DFT results

PBEsol+D3(BJ) run on Mg2ZnO3 (space group Immm), (010) surface, 6.4 Å film finished: electron affinity = 2.42 eV
PBE run on Mg2Cu3Zn (space group R-3m), In substituting for Zn, 1 in 4 (remark: doubtful) finished: density of states within about 0.4 eV of the Fermi level = 0.378 states/eV per atom
PBE run on ordered Ta₁.₅Nb₀.₅O₅ (space group Pm) finished: mean distance from Ta to its 5 nearest neighbours = 1.937 Å, mean distance from Nb to its 5 nearest neighbours = 1.937 Å
PBEsol run on Cu3Ti-type Cu₃Sn, (100) facet, film thickness 6.4 Å finished: density of states within about 0.2 eV of the Fermi level = 0.385 states/eV per atom
PW91 run on ordered W₀.₅Mo₀.₅Si₂ (space group P4/mmm), (101) facet, film thickness 11.9 Å finished: work function = 5.03 eV
PET-OMat-S (machine-learned potential) run on Y₃InGa₂N₆ (space group Cm) finished: volume = 13.0 Å³/atom
PBE+D3(BJ) run on CdI2-type magnesium diiodide (space group P-3m1), two-dimensional structure, thickness of 2 layers finished: cleavage energy = 0.22 J/m2
optB88-vdW run on WSSe (space group P-3m1), two-dimensional structure, 1 layer thick (remark: doubtful) finished: electron affinity = 4.22 eV
PBEsol run on InGaAlN₃ (space group P3m1), C_N center (next to 1 Al and 3 Ga), 5.56% C substitution finished: lattice constant a = 3.270 Å, lattice constant c = 16.13 Å, mean distance from the doped site to its 4 nearest neighbours = 1.975 Å, change in volume per atom = 0.574 %
LAK run on Pt4GeSi3 (space group Pmn21) finished: density of states within about 0.4 eV of the Fermi level = 0.235 states/eV per atom
PBEsol run on Pd2Si (space group P31m), neutral Si vacancy (site 2 of 2), 27-atom cell finished: density of states within about 0.4 eV of the Fermi level = 0.348 states/eV per atom
HSE06 run on anatase titanium(IV) oxide, (110) facet, film thickness 5.3 Å finished: ionization potential = 8.21 eV [lab value: TiO2 (anatase, I41/amd): ionisation energy = 7.3 eV (valence band maximum relative to vacuum)]